Computed values

- Sr2MnO3 [Immm]: PET-OMat-S (machine-learned potential) G_H 52.59 GPa, Hill-averaged Young's modulus 131.0 GPa, polycrystalline Poisson's ratio ν (Hill average) 0.246, longitudinal wave speed c_L in a polycrystal 5.537 km s⁻¹, isotropic aggregate V_S 3.216 km s⁻¹, Debye temperature from elastic constants 429.4 K